Zr2CN [R-3m], +0.5% biaxial strain parallel to (0001) by DFT-PBE => density of states within about 0.2 eV of the Fermi level 0.257 states/eV per atom, mean Fermi velocity 8.027 10⁵ m/s, energy relative to the unstrained cell 0.915 meV/atom, mean in-plane stress, positive in tension 2.458 GPa
InAuSb2 [C2/m] by MACE-MPA-0 (machine-learned potential) => formation energy -0.02 eV/atom
orthorhombic barium chloride [Pnma] by PBE+D3(BJ) => shear modulus (Hill average) 12.59 GPa, Young's modulus (Hill average) 33.47 GPa, Poisson's ratio (Hill average) 0.329, longitudinal speed of sound in a polycrystal 3.537 km/s, transverse speed of sound in a polycrystal 1.784 km/s
Sr2ZrHfO6 [Amm2] by DFT (LDA) => mean electron effective mass 0.65 m_e